Computed values

At the r2SCAN level, SrCaLa₄In₂N₂ [I4/mmm, #139] (remark: doubtful: the cell and its end members may not have kept one structure) shows a ΔH_mix relative to SrLa₂InN (P4/mmm) and CaLa₂InN (P4/mmm) of 2.157 meV atom⁻¹.